First-principles data

[B3LYP-D4/C-PCM with no outer waters] [Ce(C2O4)(OH)(H2O)4] in water, distorted capped trigonal prismatic, doublet, ligand bound by 2 carboxyl O; ligand, in any protonation state: oxalate (remark: a structure keeps a stray imaginary mode): shortest cerium–carboxyl oxygen bond length = 2.454 Å, d_max(Ce–O_carboxyl) = 2.466 Å, Ce–O(hydroxo) bond length = 2.229 Å, r_min(Ce–O_water) = 2.612 Å, longest Ce–water bond distance = 2.660 Å
[scalar-relativistic LDA] isolated system of one neutral gallium atom and one neutral platinum atom, collision: head-on, energy: CM frame, electronic state: lowest found (remark: not checked against measurements): internuclear separation at closest approach for E = 300 eV = 0.895 Å, internuclear separation at closest approach for E = 1000 eV = 0.667 Å, internuclear separation at closest approach for E = 3000 eV = 0.4938 Å
[r²SCAN] chlorine at the Σ5 (310)[001] symmetric tilt grain boundary in fcc rhodium, preferred segregation site, areal solute density 1/0.91 nm⁻²: shortest Cl-Rh distance from the solute = 2.33 Å, Bader charge of solute Cl = -0.45 e, Voronoi volume of the Cl solute = 15.5 Å^3
[ωB97X-D3(BJ)] gaseous NFBr⁻, triplet, in loosely held pieces, anion of: bromofluoronitrogen: Hirshfeld partial charge on nitrogen = -0.06 e, Hirshfeld partial charge on fluorine = -0.04 e, Hirshfeld partial charge on bromine = -0.90 e, Hirshfeld spin population on the N atom = 1.68, Hirshfeld spin population on the F atom = 0.26, Hirshfeld spin population on the Br atom = 0.06
[r2SCAN + spin-orbit coupling + Boltzmann transport with a constant mean free path] Al4La (space group I4/mmm, #139), r2SCAN-optimized geometry (remark: the same calculation in r2SCAN missed its lab check): nH(295 K) from the magnitude of the mean Hall coefficient = 2.16 ×10²² cm⁻³, Hall mobility at 295 K divided by the mean free path in nm = 2.16 cm²/Vs
[LDA] (Al, Li) co-doped rutile TiO2 (1 Ti-site Al and 1 interstitial Li in 16 f.u.), lowest-energy ordering found, stress-free Cm structure, ideal rutile setting with a ≤ b, clamped single-domain response at 0 K (remark: the same calculation in r2SCAN+rVV10 missed its lab check; the rutile cell can't hold a distortion that may lower it; undoped rutile TiO2 comes out much too soft): static relative permittivity εr (lowest principal value) = 74.6, median eigenvalue of the static permittivity tensor εs = 86.8, maximum principal static relative permittivity = 137
[PBEsol + spin-orbit coupling + Landauer transport] bcc W(110)/bcc W(110) contact with a bcc Ta(110) interlayer 4 atomic planes thick, layers bottom-up, max. strain 2.7%, close-packed directions parallel (remark: the same calculation in r2SCAN missed its lab check on sharp joins of pure metals; an idealized interface): RA product = 1.47 fΩ m², electron reflection coefficient R (mean) = 51.6 %, area-normalized Landauer conductance = 0.3520 ×10¹⁵ S/m²
[ωB97M-V/SMD//B3LYP-D4] the fourth transition state in the aqueous cleavage of the Si-N bond of Si(NH2)2F-NHSiH3 (a cluster model of silicon nitride) by water (helped by F⁻), 3 further explicit waters, etchant at 1 mol/L, associative path; at this point: Si-N breaks: WBI of the Si–N bond to the leaving group = 0.20, partial charge on the central Si from IAO population analysis = 1.82 e, intrinsic atomic orbital (IAO) charge of the departing nitrogen = -0.97 e
[rev-vdW-DF2] the reaction CH3N(CH3)CH2CHNCH3* → CH3N(CH3)CH2CNCH3* + H* on Si-terminated CoSi2(111) (remark: this method missed its lab check): forward activation barrier from the adsorbed reactant = 0.42 eV, energy of the activated complex relative to the reactant in the gas phase = -1.65 eV
[r²SCAN] non-crystalline Ga-Zn oxide of metal composition Ga:Zn = 1:5, 11 O atoms (those within 4 Å of the defect) at interstitial H (charge -1; as H on metal; nearest metals Zn at 1.7 Å, Zn at 1.8 Å, Zn at 2.6 Å, Zn at 3.3 Å and Zn at 3.3 Å) (remark: not checked against measurements; a learned potential made the glass; usually not the lowest form at this charge; without the cell's charged background, about 0.2 eV higher per unit of positive charge): site-averaged initial-state O 1s CLBE shift relative to the same sites without the defect = -0.06 eV
[r2SCAN+rVV10] unsupported 12-cation-layer (001) slab cleaved from ferroelectric o-ZrO2 (Pca21), polar direction c, 27 Å² surface cell with 1 H⁺ attached to the negative face and 1 OH⁻ to the positive face (remark: not checked against measurements; sensitive to the arrangement of H): vacuum level of the positively polarized surface relative to the negatively polarized surface = 0.34 eV
[transition-state theory on RPBE//r2SCAN+rVV10] amorphous SiO2 slab with 4.1 Si-bound CH3 groups per nm² of surface, etch step (*O)3Si(CH3) + HF(g) + NH3(g) → (*O)2SiF(CH3) + *OH + NH3(g) (HF breaking the Si-O back bond, with NH3 as the proton's relay), scission of the 1.62 Å bond at the Si with starting bonds Si-O 1.62, 1.64, 1.67 Å and Si-C 1.85 Å, in-plane cell area 1.45 nm² (remark: r2SCAN+rVV10 missed its lab check on barriers; may include the release of crowding strain; one patch of a glass that a learned potential made; one site of one small amorphous model; the products lie above the transition state): log10(k/s⁻¹) for barrier crossing from the adsorbed state at 25 °C = -3.9, log10(k/s⁻¹) for barrier crossing from the adsorbed state at 250 °C = 2.7, log10(k/s⁻¹) for barrier crossing from the adsorbed state at 600 °C = 6.2